Computed values

SCAN+rVV10 run on BaCa₅As₆ in Amm2 (remark: doubtful: it includes the strain energy of another functional's geometry) finished: energy of mixing ΔE_mix (reference states: CaAs and BaAs, both in space group P-62m) = 43.06 meV per atom